Within r²SCAN, interstitial H in diamond cubic Si in Fd-3m (charge +1) (remark: rough, as an atom is too loosely held to be harmonic) is found to have a minimum principal value of the onsite force-constant tensor Φ_ii of the hydrogen atom of 0.3 eV/Å², a H self-force constant in the principal direction of intermediate stiffness of 0.3 eV/Å² and an on-site force constant of H along the stiffest direction of 16.6 eV/Å².
Within r²SCAN, a hydrogen substitutional in diamond (C) (neutral, 1 unpaired electron, H relaxed off the site) is found to have a minimum principal value of the onsite force-constant tensor Φ_ii of the hydrogen atom of 5.6 eV/Å², a H self-force constant in the principal direction of intermediate stiffness of 6.1 eV/Å² and an on-site force constant of H along the stiffest direction of 32.3 eV/Å².
A hydrogen-for-nitrogen substitution in c-BN (charge -2, H relaxed off the site, like an interstitial beside a vacancy) was studied in HSE (remark: from a small supercell, whose images affect the defect strongly), where its minimum principal value of the onsite force-constant tensor Φ_ii of the hydrogen atom equals 3.5 eV/Å², its H self-force constant in the principal direction of intermediate stiffness equals 6.5 eV/Å² and its on-site force constant of H along the stiffest direction equals 31.9 eV/Å².
Within r²SCAN, a hydrogen-for-oxygen substitution in monoclinic HfO2 (threefold O site, charge -1, H relaxed off the site) is found to have a minimum principal value of the onsite force-constant tensor Φ_ii of the hydrogen atom of 1.8 eV/Å², a H self-force constant in the principal direction of intermediate stiffness of 4.4 eV/Å² and an on-site force constant of H along the stiffest direction of 7.3 eV/Å².
Within r²SCAN, interstitial H in zinc-blende BP in F-43m (charge -1) is found to have an onsite force constant Φ_ii of the hydrogen atom along any direction of 4.0 eV/Å².